DFT results

formula  case  functional  remark  activation barrier relative to the adsorbed state [eV]  apparent barrier (transition state vs. separated reactants) [eV]  ΔEr for forming the adsorbed products from the non-interacting reactants [eV]  net reaction energy with reactants and products at infinite separation [eV]  by-product desorption energy [eV]
amorphous HfO2 with 6.7 OH per nm², carrying the product of Ru(chd)(CO)3 → Ru(chd)(CO)2* + CO  reaction Ru(chd)(CO)2* + H2 → Ru(chd)(CO)(H2)* + CO, 1.19 nm² cell  r²SCAN+rVV10  not checked against measurements; one patch of a glass that a learned potential made  1.53  1.43  1.41  1.67  0.26